When Sn₄GeTe₅ [I4, no. 79] is calculated with PET-OMAD-S (machine-learned potential), the energy of formation is -0.25 eV per atom.

We ran optB88-vdW on the (11-20) surface of BaPtZn [P63/mmc] (4.4 Å film) (remark: doubtful) and found that its density of states within about 0.2 eV of the Fermi level is 0.448 states/eV per atom.

We ran HSE06 hybrid DFT on the (100) facet of Pb₅Se₂Te₃ [I4/mmm, no. 139] (4.5 Å thick film) and found that its theoretical band gap is 1.80 eV.

When the (110) facet of GaLaSe₂ [Cmcm, no. 63] (8.2 Å thick film) is calculated with DFT (PBEsol), the density of states within about 0.2 eV of the Fermi level is 0.205 states/eV per atom.

When the (110) surface of Y5CuTe4 [I4/m] (13.4 Å film) is calculated with PET-OMat-S (machine-learned potential), the surface energy is 0.50 J/m².

We ran HSE06 hybrid DFT on InGeGaTe₃ [P3m1, no. 156] and found that its theoretical band gap is 0.00 eV.

When Te₄AsP₃S₂ [Cm, no. 8] is calculated with r2SCAN+D3(BJ) (remark: doubtful), the energy of mixing from Te2As2S and Te2P2S in the R-3m structure is -18.51 meV/atom.

We ran LAK on the (001) facet of IrSiTe [P2₁/c, no. 14] (5.8 Å thick film) (remark: doubtful: it includes the strain energy of another functional's geometry) and found that its surface energy is 0.90 J/m².

We ran DFT (PBEsol) on tin substituting for palladium (site 2 of 2) in D022 Pd₃V (1 in every 24 substituted) and found that its density of states within about 0.4 eV of the Fermi level is 0.859 states/eV per atom, its spin polarisation near the Fermi level is 32.72 %, its net spin moment of the cell is 5.759 μB and its largest spin moment on one atom is 0.738 μB.

We ran r2SCAN meta-GGA on arsenic substituting for germanium in CoSnGe [F4̄3m, no. 216] (1 in every 8 substituted) and found that its density of states within about 0.4 eV of the Fermi level is 0.510 states/eV per atom.

We ran r2SCAN meta-GGA on the (100) surface of Ni2AuGa [Pmma] (8.9 Å film) and found that its surface energy is 1.67 J/m².

When neutral antisite arsenic on the gallium sublattice (site 2 of 3) in Ga₃In₅As₄Sb₄ [P1, no. 1] (32-atom host supercell) is calculated with HSE06 hybrid DFT, the theoretical gap between filled and empty levels is 0.000 eV.